DFT results

[rev-vdW-DF2] NH2NH on CH2CHCH2/Rh(111) at a precoverage of 3.0 CH2CHCH2/nm², periodic surface cell of 1.01 square nanometres: shortest N–Rh bond length between adsorbate and surface = 2.08 Å, N-H bond length of the adsorbed species = 1.03 Å, intramolecular N–N bond length of the adsorbed species = 1.45 Å